compound  space group  functional  result
CrF5 (chromium pentafluoride)  C2/c, no. 15  r2SCAN+U+rVV10 shifted to the HSE06 gap  calculated absorption threshold measured from the band-gap energy 0.06 eV; direct absorption edge (α = 10 μm⁻¹) 4.15 eV; direct absorption coefficient at 589 nm 0.00 per μm; maximum theoretical PV efficiency for a 0.5-micrometer-thick absorber (direct absorption only) 9.9 %
cobalt vanadium telluride (CoVTe4)  Pmn21, no. 31  r2SCAN+rVV10  Te 5p orbital occupancy per atom 4.2; mean energy of the filled tellurium 5p states measured from the Fermi level -3.08 eV
intermetallic Cu5Au6Zn  Immm, no. 71  r²SCAN  unscreened Drude plasma energy 8.64 eV; minimum unscreened plasma energy over polarizations 8.27 eV; plasmonic FOM (−Re ε/Im ε) at 633 nm 2.2; solar absorptance at zero transmittance 19 %; light transmittance τv of a 10 nm layer 47 %; spectral width of the hyperbolic regime 0.00 eV
CsRbTlCl3  P21/m  r2SCAN+rVV10  electron effective mass mn* (density of states) 7.8 m₀; electron effective density of states (Nc) at room temperature 5.5e+20 cm^-3; energy difference between the first and second conduction bands 0.00 eV; hole effective mass 11 m₀; DOS effective mass m*_DOS (holes) 14 m₀; valence band effective density of states Nv at room temperature 1.3e+21 cm^-3